Relaxed structures from a DFT study of Ge on Al's site next to a vacancy of Al in Al2O3 (R-3c)

They can include metastable forms and reference structures, such as a clean host or a free molecule. Learned potentials proposed many of the starting structures, and made any amorphous part.

A periodic cell (Al74GeO114, net moment 2 μB), relaxed in HSE06:
189
Lattice="4.7529 10.9763 -4.3267 7.1293 -9.6043 -4.3267 -11.8822 -1.372 -4.3267" pbc="T T T"
O -0.732 -1.485 -11.901
O 1.651 0.104 -11.899
O -0.923 1.34 -11.945
Al 0.002 0.006 -11.058
Ge -2.376 4.116 -10.863
Al -0.016 -2.73 -10.576
Al -2.376 1.329 -10.6
Al 2.351 1.374 -10.557
O -1.638 2.777 -9.846
O -3.914 4.145 -9.83
O -1.648 -5.379 -9.73
O -3.825 -4.115 -9.744
O 0.909 -4.114 -9.727
O -1.65 -2.859 -9.733
O 3.097 -2.854 -9.708
O -4.02 -1.256 -9.734
O 0.729 -1.261 -9.735
O 5.484 -1.248 -9.726
O -1.459 -0.021 -9.747
O 3.297 -0.001 -9.734
O -4.026 1.267 -9.743
O 0.705 1.271 -9.731
O 5.48 1.263 -9.73
O 3.106 2.851 -9.74
O 0.921 4.12 -9.74
Al -4.722 2.81 -8.951
Al -4.755 -5.481 -8.909
Al -0.012 -5.487 -8.878
Al -2.368 -1.375 -8.889
Al 2.369 -1.365 -8.884
Al 7.137 -1.374 -8.888
Al 4.747 2.749 -8.891
Al -0.124 2.825 -8.863
Al -2.333 6.8 -8.949
Al -4.76 -8.242 -8.414
Al -2.377 -4.118 -8.416
Al 2.381 -4.104 -8.392
Al -4.737 0.005 -8.424
Al 0.006 0.023 -8.423
Al 4.753 0.006 -8.401
Al 9.503 0.001 -8.417
Al 2.352 4.097 -8.406
Al -4.758 8.221 -8.424
O -0.924 -9.615 -7.571
O -3.108 -8.35 -7.573
O -5.493 -6.756 -7.572
O -0.729 -6.751 -7.568
O -3.294 -5.496 -7.58
O 1.458 -5.488 -7.581
O -5.452 -4.206 -7.616
O -0.73 -4.228 -7.571
O 4.026 -4.229 -7.575
O -3.099 -2.634 -7.572
O 1.647 -2.631 -7.562
O 6.404 -2.633 -7.576
O -5.668 -1.361 -7.575
O -0.916 -1.37 -7.573
O 3.835 -1.372 -7.568
O 8.587 -1.369 -7.57
O -3.098 -0.12 -7.563
O 1.653 -0.117 -7.569
O 6.404 -0.109 -7.568
O -5.441 1.496 -7.57
O -0.737 1.468 -7.571
O 4.034 1.482 -7.564
O 8.768 1.487 -7.582
O 1.49 2.72 -7.563
O 6.208 2.753 -7.573
O -5.472 4.007 -7.577
O 4.02 4.003 -7.574
O 8.771 4.023 -7.572
O -7.857 5.597 -7.569
O 1.657 5.605 -7.571
O -5.686 6.86 -7.567
O -0.933 6.852 -7.583
O -3.119 8.083 -7.569
O -3.402 2.567 -7.549
O -0.635 3.972 -7.52
O -3.202 5.784 -7.549
Al -0.021 5.454 -6.769
Al -2.379 -6.871 -6.72
Al 2.372 -6.86 -6.729
Al -4.751 -2.737 -6.737
Al -0.001 -2.74 -6.73
Al 4.759 -2.743 -6.732
Al 9.506 -2.746 -6.731
Al -2.319 1.316 -6.683
Al -7.137 1.372 -6.719
Al 2.378 1.372 -6.729
Al 7.121 1.379 -6.732
Al -4.829 5.481 -6.689
Al 4.739 5.489 -6.741
Al -2.381 9.612 -6.717
Al -4.71 -5.47 -6.27
Al 4.753 -5.487 -6.255
Al 0.017 2.774 -6.267
Al 7.089 6.888 -6.274
Al 2.375 -9.605 -6.242
Al -0.008 -5.488 -6.244
Al -7.124 -1.372 -6.249
Al -2.377 -1.391 -6.246
Al 2.378 -1.369 -6.244
Al 7.133 -1.368 -6.249
Al -9.509 2.744 -6.244
Al -4.78 2.735 -6.201
Al 4.751 2.751 -6.248
Al -2.355 6.883 -6.199
Al 2.361 6.852 -6.25
O -6.347 -5.532 -5.525
O 3.105 -8.116 -5.407
O 0.919 -6.861 -5.415
O 5.672 -6.86 -5.419
O -1.65 -5.603 -5.409
O 3.102 -5.597 -5.418
O 7.852 -5.6 -5.404
O -8.774 -4.004 -5.416
O -4.011 -3.993 -5.415
O 0.726 -3.999 -5.419
O 5.481 -4.003 -5.418
O -6.203 -2.743 -5.415
O -1.453 -2.748 -5.407
O 3.301 -2.746 -5.405
O -8.773 -1.485 -5.406
O -4.026 -1.483 -5.406
O 0.729 -1.481 -5.404
O 5.482 -1.478 -5.415
O -6.4 0.116 -5.409
O -1.649 0.091 -5.393
O 3.108 0.112 -5.404
O -8.585 1.371 -5.401
O -3.837 1.363 -5.379
O 0.921 1.376 -5.403
O 5.678 1.38 -5.405
O -6.412 2.634 -5.399
O -1.66 2.615 -5.412
O 3.114 2.632 -5.394
O -4.014 4.23 -5.443
O 0.742 4.233 -5.369
O 5.481 4.236 -5.412
O -1.468 5.487 -5.414
O 3.296 5.488 -5.406
O 0.717 6.75 -5.41
O 5.463 6.758 -5.414
O 3.095 8.34 -5.408
O 0.917 9.604 -5.405
Al 4.76 -8.233 -4.584
Al -2.373 -4.124 -4.561
Al 2.371 -4.12 -4.583
Al -9.51 -0.005 -4.56
Al -4.756 -0.01 -4.557
Al 0.008 0.004 -4.564
Al 4.76 0.004 -4.568
Al -2.367 4.109 -4.579
Al 2.381 4.115 -4.56
Al 4.74 8.232 -4.568
Al 2.368 -6.847 -4.09
Al -4.756 -2.751 -4.087
Al -0.002 -2.741 -4.09
Al 4.767 -2.743 -4.09
Al -7.137 1.365 -4.074
Al -2.384 1.37 -4.068
Al 2.379 1.377 -4.088
Al 0.012 5.484 -4.099
Al 4.753 5.488 -4.094
O 1.618 -5.359 -3.284
O 1.654 -2.847 -3.253
O -0.923 4.114 -3.251
O -0.923 -4.109 -3.247
O 3.843 -4.121 -3.245
O -3.109 -2.854 -3.244
O -5.491 -1.267 -3.243
O -0.725 -1.261 -3.242
O 4.034 -1.259 -3.247
O -3.303 -0.005 -3.234
O 1.46 0.003 -3.243
O -5.486 1.257 -3.239
O -0.729 1.259 -3.243
O 4.034 1.265 -3.242
O -3.111 2.859 -3.249
O 1.657 2.855 -3.232
O 3.843 4.115 -3.239
O 1.655 5.377 -3.234
Al -2.377 -1.379 -2.404
Al 2.386 -1.364 -2.407
Al 0.002 2.744 -2.406
Al 0.001 -0.002 -1.923
O 0.921 -1.376 -1.082
O -1.653 -0.119 -1.091
O 0.73 1.482 -1.086

A periodic cell (Al74GeO114, charge -1, net moment 1 μB), relaxed in HSE06:
189
Lattice="4.7529 10.9763 -4.3267 7.1293 -9.6043 -4.3267 -11.8822 -1.372 -4.3267" pbc="T T T"
O -0.73 -1.495 -11.9
O 1.649 0.1 -11.93
O -0.928 1.381 -11.779
Al 0.02 -0.042 -11.058
Al 0 2.743 -10.813
Al 0.003 -2.747 -10.572
Al -2.404 1.331 -10.559
Al 2.421 1.369 -10.561
O 0.728 -1.264 -9.752
O 0.721 1.264 -9.845
O -1.656 2.874 -9.84
O -3.849 4.113 -9.755
O 0.904 4.115 -9.826
O -1.626 -5.365 -9.748
O -3.833 -4.135 -9.735
O 0.928 -4.116 -9.741
O -1.649 -2.854 -9.736
O 3.105 -2.852 -9.738
O -4.022 -1.266 -9.722
O 5.487 -1.266 -9.73
O -1.467 -0.005 -9.701
O 3.308 -0.01 -9.732
O -4.04 1.257 -9.73
O 5.484 1.262 -9.723
O 3.113 2.851 -9.701
O -1.654 5.388 -9.698
Al -4.738 -5.616 -8.869
Al 0.006 -5.484 -8.893
Al -2.357 -1.369 -8.868
Al 2.35 -1.361 -8.895
Al 7.133 -1.365 -8.878
Al -4.763 2.74 -8.894
Al 4.745 2.756 -8.874
Al -2.381 6.86 -8.883
Al -2.372 4.078 -8.502
Al -2.39 -4.114 -8.427
Al 2.379 -4.109 -8.425
Al -4.754 -0.008 -8.407
Al 4.752 -0.002 -8.408
Al 9.504 0.023 -8.408
Al -0.025 0.163 -8.418
Al 2.272 4.021 -8.42
Al -4.747 8.246 -8.432
O -0.919 -9.605 -7.557
O -0.716 -6.743 -7.574
O -3.289 -5.483 -7.599
O 1.457 -5.48 -7.579
O -5.482 -4.225 -7.556
O -0.729 -4.221 -7.58
O 4.038 -4.219 -7.587
O -3.105 -2.633 -7.566
O 1.649 -2.629 -7.579
O 6.407 -2.649 -7.577
O -5.681 -1.372 -7.566
O -0.922 -1.352 -7.567
O 3.832 -1.374 -7.571
O 8.587 -1.366 -7.569
O -3.124 -0.117 -7.55
O 1.646 -0.092 -7.593
O 6.401 -0.124 -7.565
O -5.485 1.482 -7.57
O 4.036 1.473 -7.555
O 8.773 1.483 -7.556
O -3.294 2.745 -7.599
O 6.208 2.741 -7.568
O -5.484 4.003 -7.579
O 4.012 3.996 -7.571
O 8.763 4.011 -7.608
O -7.851 5.598 -7.576
O -3.098 5.587 -7.583
O 1.632 5.59 -7.596
O -5.667 6.858 -7.582
O -0.91 6.881 -7.552
O -3.101 8.119 -7.571
O -3.108 -8.343 -7.453
O -5.475 -6.748 -7.462
O -0.773 1.443 -7.45
O 1.505 2.761 -7.44
O -0.826 4.107 -7.421
Al -7.174 -6.86 -6.773
Al -0.01 -2.725 -6.751
Al 2.372 -6.862 -6.737
Al -2.349 -6.821 -6.732
Al -4.755 -2.734 -6.73
Al 4.759 -2.738 -6.727
Al 9.509 -2.738 -6.73
Al -7.131 1.362 -6.723
Al -2.381 1.37 -6.719
Al 2.384 1.376 -6.717
Al 7.123 1.363 -6.728
Al -4.746 5.488 -6.745
Al 4.746 5.467 -6.75
Al 0.058 5.573 -6.671
Al -2.367 9.608 -6.729
Al 4.716 -5.468 -6.27
Al 2.375 -1.369 -6.259
Al -4.758 2.746 -6.256
Al 0.031 2.677 -6.344
Al -9.466 2.766 -6.269
Al -2.384 6.867 -6.259
Al 2.406 6.876 -6.254
Al 7.112 6.864 -6.258
Al 2.384 -9.586 -6.231
Al 0.002 -5.479 -6.25
Al -4.774 -5.443 -6.241
Al -7.149 -1.372 -6.233
Al -2.373 -1.365 -6.241
Al 7.144 -1.387 -6.228
Al 4.747 2.739 -6.245
O 5.594 -6.839 -5.516
O 7.915 -5.54 -5.519
O 3.118 -8.11 -5.409
O 0.919 -6.86 -5.413
O -1.648 -5.599 -5.422
O 3.083 -5.583 -5.428
O -8.776 -4.009 -5.415
O -4.024 -3.991 -5.402
O 0.724 -3.999 -5.414
O 5.483 -4.022 -5.389
O -6.212 -2.741 -5.398
O -1.46 -2.748 -5.405
O 3.3 -2.746 -5.417
O -8.791 -1.478 -5.406
O -4.03 -1.479 -5.399
O 0.723 -1.488 -5.42
O 5.487 -1.49 -5.408
O -6.406 0.112 -5.404
O -1.672 0.096 -5.352
O 3.113 0.1 -5.411
O -8.601 1.378 -5.385
O -3.84 1.378 -5.412
O 0.936 1.355 -5.38
O 5.675 1.364 -5.403
O -6.404 2.631 -5.412
O -1.644 2.644 -5.411
O 3.133 2.618 -5.358
O -4.025 4.233 -5.425
O 0.721 4.242 -5.402
O 5.479 4.224 -5.409
O -1.454 5.477 -5.428
O 3.301 5.485 -5.422
O 5.474 6.743 -5.415
O 0.749 6.768 -5.401
O 3.109 8.352 -5.407
O 0.923 9.61 -5.401
Al -2.373 -4.137 -4.573
Al 2.369 -4.111 -4.575
Al -4.756 0.008 -4.558
Al 0.004 -0.002 -4.58
Al 4.752 -0.006 -4.559
Al -2.38 4.097 -4.582
Al 2.369 4.111 -4.592
Al 4.756 8.226 -4.562
Al 4.857 -8.158 -4.54
Al -9.622 0.053 -4.537
Al 2.378 -6.876 -4.108
Al 4.772 -2.751 -4.09
Al -4.749 -2.732 -4.085
Al -0.006 -2.745 -4.1
Al -7.147 1.361 -4.085
Al -2.376 1.382 -4.084
Al 2.367 1.357 -4.08
Al 0.029 5.465 -4.063
Al 4.75 5.485 -4.096
O 1.645 -5.382 -3.256
O 3.822 -4.108 -3.253
O 1.643 -2.86 -3.252
O 1.457 -0.042 -3.278
O -3.135 2.872 -3.288
O 1.688 5.395 -3.282
O -0.923 -4.12 -3.249
O -3.1 -2.855 -3.238
O -5.476 -1.254 -3.238
O -0.735 -1.264 -3.241
O 4.03 -1.269 -3.247
O -3.302 0.011 -3.232
O -5.489 1.261 -3.246
O -0.729 1.273 -3.231
O 4.018 1.251 -3.231
O 1.639 2.848 -3.234
O -0.913 4.112 -3.236
O 3.837 4.108 -3.245
Al -2.385 -1.363 -2.395
Al 2.383 -1.375 -2.408
Ge 0.002 2.739 -2.203
Al 0.004 -0.047 -1.938
O 0.751 1.402 -1.185
O 0.922 -1.4 -1.094
O -1.635 -0.1 -1.057

A periodic cell (Al74GeO114, charge -2), relaxed in HSE06:
189
Lattice="4.7529 10.9763 -4.3267 7.1293 -9.6043 -4.3267 -11.8822 -1.372 -4.3267" pbc="T T T"
O -0.731 -1.497 -11.907
O 1.648 0.098 -11.935
O -0.925 1.375 -11.789
Al 0.019 -0.044 -11.064
Al -0.001 2.744 -10.814
Al 0.005 -2.752 -10.578
Al -2.401 1.332 -10.563
Al 2.422 1.371 -10.563
O 0.723 1.259 -9.853
O -1.649 2.861 -9.853
O 0.924 4.113 -9.853
O -1.625 -5.365 -9.752
O 0.728 -1.268 -9.756
O -3.839 4.119 -9.756
O -3.831 -4.133 -9.736
O 0.927 -4.118 -9.743
O -1.648 -2.855 -9.741
O 3.1 -2.848 -9.735
O -4.022 -1.267 -9.724
O 5.484 -1.254 -9.728
O -1.467 -0.013 -9.711
O 3.306 -0.007 -9.731
O -4.036 1.256 -9.731
O 5.484 1.267 -9.724
O 3.121 2.853 -9.711
O -1.655 5.393 -9.711
Al -4.74 -5.618 -8.867
Al 0.007 -5.485 -8.897
Al -2.359 -1.37 -8.871
Al 2.351 -1.362 -8.896
Al 7.133 -1.372 -8.885
Al -4.732 2.761 -8.896
Al 4.742 2.759 -8.871
Al -2.384 6.844 -8.871
Al -2.39 -4.115 -8.433
Al 2.383 -4.111 -8.427
Al -4.754 -0.002 -8.408
Al 4.755 0.001 -8.408
Al 9.503 0.021 -8.415
Al -0.023 0.153 -8.424
Al 2.254 4.02 -8.424
Al -2.233 4.059 -8.424
Al -4.745 8.243 -8.433
O -0.918 -9.607 -7.56
O -0.715 -6.744 -7.58
O -3.286 -5.481 -7.608
O 1.456 -5.481 -7.58
O -5.48 -4.223 -7.56
O -0.728 -4.221 -7.585
O 4.027 -4.219 -7.571
O -3.107 -2.635 -7.568
O 1.648 -2.633 -7.579
O 6.414 -2.635 -7.559
O -5.682 -1.371 -7.566
O -0.924 -1.362 -7.573
O 3.834 -1.375 -7.571
O 8.59 -1.364 -7.572
O -3.125 -0.121 -7.552
O 1.649 -0.102 -7.597
O 6.404 -0.118 -7.566
O -5.485 1.483 -7.571
O 4.044 1.471 -7.552
O 8.773 1.482 -7.56
O -3.29 2.739 -7.597
O 6.211 2.744 -7.568
O -5.481 4.005 -7.579
O 4.017 3.998 -7.573
O 8.765 4.012 -7.608
O -7.852 5.596 -7.58
O -3.095 5.597 -7.573
O 1.64 5.596 -7.597
O -5.669 6.857 -7.585
O -0.919 6.883 -7.552
O -3.106 8.124 -7.568
O -3.105 -8.348 -7.462
O -5.477 -6.747 -7.462
O -0.78 1.413 -7.46
O 1.542 2.734 -7.46
O -0.763 4.085 -7.46
Al -0.01 -2.727 -6.752
Al -4.734 5.488 -6.752
Al 4.743 5.472 -6.752
Al -7.178 -6.855 -6.738
Al 2.372 -6.862 -6.737
Al -2.349 -6.821 -6.738
Al -4.757 -2.737 -6.728
Al 4.761 -2.739 -6.727
Al 9.506 -2.74 -6.737
Al -7.13 1.363 -6.727
Al -2.377 1.37 -6.713
Al 2.378 1.373 -6.713
Al 7.124 1.365 -6.728
Al -0.002 5.489 -6.713
Al -2.369 9.604 -6.728
Al -0.001 2.744 -6.456
Al 0.003 -5.479 -6.252
Al 4.714 -5.467 -6.276
Al 2.374 -1.37 -6.262
Al -4.751 2.744 -6.262
Al -9.469 2.768 -6.277
Al 2.375 6.858 -6.262
Al 7.119 6.859 -6.252
Al 2.383 -9.585 -6.233
Al -4.776 -5.448 -6.237
Al -7.15 -1.375 -6.233
Al -2.375 -1.368 -6.243
Al 7.142 -1.388 -6.233
Al 4.749 2.744 -6.243
Al -2.375 6.857 -6.243
O 5.593 -6.839 -5.518
O 7.916 -5.54 -5.518
O 3.118 -8.11 -5.409
O 0.92 -6.859 -5.414
O -1.643 -5.595 -5.429
O 3.082 -5.584 -5.426
O -8.779 -4.006 -5.414
O -4.024 -3.993 -5.404
O 0.725 -3.998 -5.417
O 5.482 -4.021 -5.388
O -1.461 -2.751 -5.408
O -6.216 -2.744 -5.398
O 3.299 -2.743 -5.414
O -8.794 -1.476 -5.409
O -4.033 -1.483 -5.401
O 0.721 -1.487 -5.424
O 5.485 -1.487 -5.404
O -6.408 0.109 -5.404
O -1.677 0.086 -5.352
O 3.114 0.098 -5.412
O -8.601 1.378 -5.388
O -3.849 1.37 -5.412
O 0.934 1.367 -5.398
O 5.677 1.366 -5.402
O -6.402 2.63 -5.414
O -1.66 2.623 -5.398
O 3.14 2.621 -5.352
O -4.025 4.235 -5.424
O 0.724 4.242 -5.398
O 5.488 4.227 -5.408
O -1.464 5.526 -5.352
O 3.303 5.484 -5.424
O 5.475 6.744 -5.417
O 0.734 6.765 -5.412
O 3.102 8.345 -5.414
O 0.921 9.61 -5.404
Al -2.373 -4.143 -4.569
Al 2.37 -4.111 -4.571
Al -4.755 0.004 -4.558
Al 0.005 0.018 -4.6
Al 4.75 -0.003 -4.558
Al -2.364 4.102 -4.6
Al 2.357 4.113 -4.6
Al 4.751 8.224 -4.57
Al 4.858 -8.156 -4.54
Al -9.625 0.053 -4.541
Al 2.381 -6.873 -4.107
Al 4.772 -2.752 -4.088
Al -4.755 -2.743 -4.081
Al -0.009 -2.74 -4.101
Al -7.147 1.359 -4.088
Al -2.376 1.391 -4.091
Al 2.359 1.364 -4.091
Al 0.015 5.478 -4.091
Al 4.753 5.479 -4.1
O 1.643 -5.38 -3.258
O -0.921 -4.116 -3.252
O 3.821 -4.107 -3.254
O 1.642 -2.859 -3.254
O 1.456 -0.04 -3.285
O -3.14 2.874 -3.285
O 1.682 5.398 -3.285
O -3.104 -2.852 -3.245
O -5.477 -1.255 -3.239
O -0.737 -1.263 -3.244
O 4.029 -1.269 -3.246
O -3.303 0.013 -3.233
O -5.491 1.261 -3.246
O -0.73 1.271 -3.232
O 4.016 1.25 -3.233
O 1.64 2.849 -3.232
O -0.912 4.112 -3.232
O 3.838 4.11 -3.244
Al -2.385 -1.367 -2.4
Al 2.379 -1.374 -2.41
Ge 0 2.744 -2.211
Al 0.001 -0.044 -1.95
O 0.749 1.403 -1.192
O 0.918 -1.399 -1.099
O -1.636 -0.101 -1.061

A periodic cell (Al74GeO114, net moment 2 μB), relaxed in DD-r2SCAN (32.2% exact exchange):
189
Lattice="4.7188 10.8976 -4.2966 7.0782 -9.5354 -4.2966 -11.797 -1.3622 -4.2966" pbc="T T T"
O -0.917 1.331 -11.863
O -0.726 -1.474 -11.82
O 1.639 0.103 -11.818
Al 0.003 0.007 -10.982
Ge -2.36 4.087 -10.791
Al -0.017 -2.709 -10.505
Al -2.359 1.321 -10.527
Al 2.334 1.365 -10.487
O -1.625 2.76 -9.782
O -3.885 4.112 -9.766
O -1.638 -5.341 -9.664
O -3.8 -4.084 -9.677
O 0.899 -4.086 -9.66
O -1.639 -2.837 -9.667
O 0.724 -1.253 -9.67
O -3.992 -1.246 -9.668
O 5.446 -1.238 -9.66
O -1.449 -0.02 -9.681
O 3.272 -0.001 -9.669
O -3.997 1.261 -9.675
O 0.7 1.263 -9.666
O 5.44 1.255 -9.666
O 3.084 2.831 -9.675
O 0.914 4.091 -9.675
O 3.075 -2.837 -9.649
Al -4.696 2.79 -8.895
Al -2.311 6.758 -8.893
Al -4.722 -5.441 -8.848
Al -0.014 -5.449 -8.817
Al -2.353 -1.363 -8.828
Al 2.354 -1.356 -8.825
Al 7.086 -1.363 -8.827
Al 4.713 2.729 -8.832
Al -0.125 2.807 -8.802
Al -4.726 -8.182 -8.358
Al -2.361 -4.087 -8.36
Al -4.707 0.009 -8.364
Al 0.008 0.022 -8.368
Al 9.435 0.002 -8.361
Al 2.335 4.068 -8.351
Al -4.718 8.163 -8.363
Al 2.363 -4.076 -8.335
Al 4.72 0.006 -8.349
O -5.414 -4.175 -7.564
O -0.917 -9.544 -7.521
O -3.088 -8.288 -7.522
O -5.459 -6.707 -7.522
O -0.725 -6.702 -7.518
O -3.272 -5.456 -7.529
O 1.448 -5.449 -7.529
O -0.726 -4.197 -7.52
O 3.996 -4.199 -7.526
O -3.077 -2.614 -7.521
O 1.636 -2.614 -7.513
O 6.358 -2.615 -7.526
O -5.627 -1.35 -7.524
O -0.909 -1.359 -7.522
O 3.808 -1.363 -7.52
O 8.526 -1.358 -7.519
O -3.076 -0.113 -7.511
O 1.642 -0.116 -7.519
O 6.357 -0.107 -7.517
O -5.405 1.488 -7.515
O -0.728 1.455 -7.519
O 4.005 1.471 -7.515
O 8.704 1.478 -7.53
O -3.355 2.557 -7.508
O 1.482 2.701 -7.512
O 6.165 2.734 -7.522
O -0.634 3.944 -7.471
O -5.434 3.975 -7.527
O 3.991 3.975 -7.524
O 8.71 3.999 -7.522
O -7.801 5.557 -7.517
O 1.644 5.565 -7.52
O -3.183 5.715 -7.509
O -5.64 6.807 -7.515
O -0.928 6.801 -7.534
O -3.092 8.025 -7.513
Al -2.363 -6.821 -6.675
Al 2.355 -6.812 -6.683
Al -4.718 -2.717 -6.692
Al -0.001 -2.72 -6.685
Al 4.725 -2.723 -6.687
Al 9.436 -2.726 -6.685
Al -7.083 1.361 -6.68
Al 2.36 1.361 -6.684
Al 7.069 1.369 -6.685
Al -0.023 5.412 -6.725
Al 4.705 5.45 -6.696
Al -2.367 9.54 -6.679
Al -2.292 1.302 -6.631
Al -4.803 5.435 -6.637
Al 2.357 -9.536 -6.202
Al -4.677 -5.431 -6.228
Al -0.008 -5.448 -6.202
Al 4.719 -5.448 -6.215
Al -7.074 -1.36 -6.21
Al -2.36 -1.382 -6.206
Al 2.362 -1.36 -6.204
Al 7.082 -1.357 -6.209
Al -9.441 2.723 -6.204
Al -4.752 2.709 -6.163
Al 4.715 2.73 -6.209
Al 0.018 2.755 -6.229
Al -2.339 6.841 -6.163
Al 2.342 6.803 -6.209
Al 7.039 6.838 -6.231
O -6.305 -5.491 -5.491
O 3.083 -8.058 -5.371
O 0.912 -6.811 -5.38
O 5.63 -6.811 -5.384
O -1.637 -5.561 -5.374
O 3.08 -5.556 -5.383
O 7.795 -5.559 -5.369
O -8.709 -3.978 -5.377
O -3.983 -3.964 -5.38
O 0.721 -3.971 -5.383
O 5.442 -3.975 -5.383
O -6.158 -2.72 -5.38
O -1.443 -2.728 -5.371
O 3.277 -2.727 -5.37
O -8.709 -1.474 -5.37
O -3.995 -1.471 -5.371
O 0.725 -1.471 -5.369
O 5.443 -1.467 -5.38
O -6.353 0.115 -5.374
O -1.635 0.088 -5.355
O 3.086 0.11 -5.369
O -8.524 1.36 -5.367
O 0.914 1.366 -5.367
O 5.636 1.371 -5.369
O -6.368 2.616 -5.363
O -1.646 2.596 -5.375
O 3.092 2.613 -5.359
O -3.987 4.193 -5.41
O 5.438 4.205 -5.379
O -1.462 5.45 -5.382
O 3.27 5.449 -5.371
O 0.711 6.703 -5.375
O 5.425 6.709 -5.378
O 3.074 8.28 -5.372
O 0.91 9.536 -5.369
O -3.808 1.353 -5.349
O 0.736 4.203 -5.335
Al 4.725 -8.173 -4.552
Al 2.355 -4.091 -4.552
Al -2.35 4.079 -4.55
Al -2.356 -4.094 -4.53
Al -9.441 -0.004 -4.53
Al -4.721 -0.009 -4.527
Al 0.01 0.004 -4.532
Al 4.725 0.004 -4.538
Al 2.363 4.086 -4.53
Al 4.707 8.174 -4.537
Al 2.352 -6.798 -4.064
Al -4.72 -2.73 -4.061
Al -0.002 -2.721 -4.063
Al 4.732 -2.724 -4.065
Al -7.086 1.356 -4.051
Al 2.361 1.367 -4.063
Al 0.011 5.446 -4.075
Al 4.715 5.448 -4.069
Al -2.365 1.36 -4.04
O 1.607 -5.322 -3.263
O -0.916 -4.079 -3.226
O 3.819 -4.095 -3.224
O -3.087 -2.833 -3.224
O 1.644 -2.826 -3.231
O -5.451 -1.258 -3.223
O -0.719 -1.253 -3.221
O 4.005 -1.252 -3.225
O -3.278 -0.004 -3.214
O 1.451 0.002 -3.221
O -5.447 1.249 -3.22
O -0.724 1.25 -3.222
O 4.003 1.255 -3.222
O -3.089 2.838 -3.229
O 1.644 2.834 -3.212
O -0.916 4.086 -3.232
O 3.814 4.087 -3.219
O 1.642 5.34 -3.215
Al -2.359 -1.368 -2.387
Al 2.369 -1.354 -2.389
Al 0.002 2.725 -2.391
Al 0.001 -0.002 -1.911
O 0.916 -1.366 -1.075
O -1.641 -0.117 -1.084
O 0.725 1.471 -1.08
